formula	symmetry	system	theory	remark	result
Cs₂PtF₆ (cesium platinum fluoride)	Fm3̄m, No. 225	-	HSE06	-	calculated band gap E_g 5.0 eV
TiMo₃B₄ (titanium molybdenum boride)	Pmm2, No. 25	-	r²SCAN	-	V/N 10 Å3/atom
CrB-type ScGa	-	-	r²SCAN	-	average electron speed at the Fermi level 3.233 10⁵ m/s
Ba₂LaTaO₆ (barium lanthanum tantalum oxide)	R3̄, No. 148	-1% equibiaxial strain in (0001)	r2SCAN+D3(BJ)-ATM	-	lowest zone-center optical phonon frequency (negative if imaginary) -36.24 1/cm; orientationally averaged electronic relative permittivity ε_r,∞ 4.320; static refractive index n(0) averaged over directions 2.078; Δn (n_e − n_o) -0.024
LaLuNb₂O₈ (lanthanum lutetium niobium oxide)	Cm, No. 8	-	r²SCAN	without LO-TO splitting	top zone-centre optical mode 863 1/cm
Ti₃Mo₂ intermetallic	R3̄m, No. 166	-	SevenNet-0 (machine-learned potential)	-	V/N 16 Å3/atom
ordered Al₀.₂In₀.₄Ga₀.₄As	Cm, No. 8	-	PBEsol	-	V/N 25 Å3/atom
ordered Hf₀.₂₅Ti₀.₂₅Zr₀.₅S₁.₅Se₀.₅	Cm, No. 8	-	rVV10	-	formation energy -1.5 eV per atom